- RbZn4P3 in R-3m, Sb substituting for P (4-fold site), 1 in 12: HSE06 substitution energy 0.89 eV
- alpha-PbO2-type GeO2, substitutional lead impurity at the germanium site, 1 out of 8: vdW-DF-C09 (remark: doubtful: it includes the strain energy of another functional's geometry) substitution energy 3.46 eV
- monoclinic LaNa2S2Te2Y in P2/m, No. 10: optB88-vdW (remark: doubtful: it includes the strain energy of another functional's geometry) energy of mixing from Na2LaYS4 and Na2LaYTe4 in the P2/m structure 76.59 meV/atom
- Ti4AlSiN2 in P-6m2, neutral N vacancy, 32-atom cell, from the pure elements: r²SCAN formation energy 4.62 eV